Ti3Ru4Al [Pmmm], neutral Ti vacancy (14-fold site), 32-atom cell / HSE12s / DOS near E<sub>F</sub> (about ±0.4 eV) 0.393 states/eV per atom
LaSc<sub>2</sub>Ga<sub>2</sub> [Fmmm] / DFT-PBEsol / DOS near E<sub>F</sub> (about ±0.4 eV) 1.029 states/eV per atom
PtPd<sub>9</sub>Sn<sub>2</sub> [P4/mmm], In dopant on a Sn site (InSn), 1 in every 4 substituted / DFT-PBEsol / DOS near E<sub>F</sub> (about ±0.4 eV) 0.953 states/eV per atom
LaYBC<sub>2</sub> [I4mm], (100)-oriented surface, d<sub>slab</sub> = 11.2 Å / BEEF-vdW / DOS near E<sub>F</sub> (about ±0.2 eV) 0.501 states/eV per atom
Cd<sub>5</sub>Hg<sub>3</sub>S<sub>4</sub>Se<sub>4</sub> [R3m], P dopant on a Se site (PSe) (site 2 of 4), 1 in every 12 substituted / PET-MAD-S 1.6 (machine-learned potential) / substitution energy E<sub>sub</sub> 1.27 eV
MgRh3In2 [P-3m1], (10-10) surface, 15.5 Å film / MS-PBEl / calculated band gap 0.00 eV
V<sub>4</sub>Ni<sub>3</sub> [P6/mmm] / MACE-MPA-0 (machine-learned potential) / E<sub>f</sub> -0.15 eV/atom
Ta4Nb5 [P-3m1], (10-10) surface, 4.0 Å film / DFT-HSE06 / DOS near E<sub>F</sub> (about ±0.2 eV) 1.011 states/eV per atom